We ran GFN1-xTB (tight binding) on W2Mo2SSe7 in Cm (+0.75% biaxial strain in the (100) plane) and found that its directional harmonic mean hole mass ⟨1/mh*⟩⁻¹ is 0.637 m_e, its ΔE vs. the undeformed cell is 1.187 meV/atom and its average of the two in-plane principal stresses (tension taken as positive) is 1.315 GPa.
We ran RPBE on ordered Al0.5Ga0.5As in P3m1 and found that its directional harmonic mean hole mass ⟨1/mh*⟩⁻¹ is 0.140 m_e.
When Ga2GeSiO7 in Cm is calculated with r2SCAN (remark: doubtful), the directional harmonic mean hole mass ⟨1/mh*⟩⁻¹ is 2.191 m_e.
When MoSSe7W3 in P3m1 is calculated with GFN1-xTB (tight binding), the directional harmonic mean hole mass ⟨1/mh*⟩⁻¹ is 0.946 m_e.